First-principles data

compound & space group & system & method & remark & substitutional energy [eV] \\
\hline
Cd5STe4 & Cm & P substituting for Te (site 2 of 4), 1 in 12 & r2SCAN+D4 & doubtful: it includes the strain energy of another functional's geometry & 1.6 \\
SSe$_2$Te$_2$Zn$_5$ & I-4m2, #119 & Sb substitutional on Zn (next to 4 Te), 1 out of 15 & PET-OMat-S (machine-learned potential) & - & 2.5 \\
Ca$_2$Cu$_3$Ga$_4$In & P-4m2, #115 & Ge substitutional on In, 1 out of 4 & PBEsol & - & -0.3 \\
Al$_3$Fe$_2$NiU$_3$ & P-62m, #189 & Zn substitutional on Al, 1 out of 9 & PBEsol & doubtful & 0.4 \\
CuInS$_3$Sr & Cmcm, #63 & I substitutional on S (5-fold site), 1 out of 18 & AM05 & doubtful: it includes the strain energy of another functional's geometry & 0.7 \\
InGa6Sb7 & P1 & B substituting for Ga (site 1 of 3), 1 in 12 & HSE06 & doubtful: the cell isn't fully relaxed & 1.8 \\
Bi$_3$Se$_3$Te & P2$_1$/m, #11 & Mo substitutional on Bi (next to 4 Se and 2 Te), 1 out of 12 & LDA & doubtful: it includes the strain energy of another functional's geometry & 2.4 \\
N$_2$SeTh$_2$ & P-3m1, #164 & Te substitutional on Se, 1 out of 6 & HSE06 & doubtful: it includes the strain energy of another functional's geometry & 1.2 \\
Al$_7$AsGaN$_7$ & Pm, #6 & Sc substitutional on Al (site 1 of 7), 1 out of 14 & HSE06 & - & -0.7 \\
211 MAX phase AlCV$_2$ & - & S substitutional on C, 1 out of 8 & PBEsol & - & 1.3 \\
B$_2$CNp & R-3m, #166 & P substitutional on B, 1 out of 12 & PBEsol & - & 0.9 \\
Ag2HgSiSSe3 & Cm & Br substituting for S, 1 in 4 & PBEsol & - & 0.4 \\